r²SCAN+rVV10 predicts that the band of the symmetric N-C stretch of CH3 bonded to N (mixed with the rock of CH3 bonded to N; Si-N stretch of N bonded to two C and Si; one mode per cell) at the reacting site after the step SiMe3(NMe2) → SiMe3* + NMe2* on dehydroxylated α-quartz SiO2(0001) with a siloxane-bridge termination (1.4 nm² cell) (remark: the product may have lower forms) has a mean length of the bonds involved in the stretch of 1.456 Å, an axial component of the bond's Cartesian interatomic force constant of 19.9 eV/Å² and a relative weight of the specified vibration in the band of 51 %.